| Compound | Functional | Remark | In–V pair migration energy along [1-10] (Cu sites) [eV] | E_m(In_i) along [1-10], interstitial or interstitialcy [eV] |
|---|---|---|---|---|
| In grain boundary diffusion along the Σ9 (221)[1-10] symmetric tilt boundary in fcc Cu | GGA-PBEsol | the same calculation in r2SCAN missed its lab check | 0.87 | 0.53 |